Ba2Ni3 (space group P-3m1)
functional: PBEsol
calculated band gap: 0.00 eV

Rb2GeCl6 (space group Fm-3m)
functional: HSE06
calculated band gap: 3.24 eV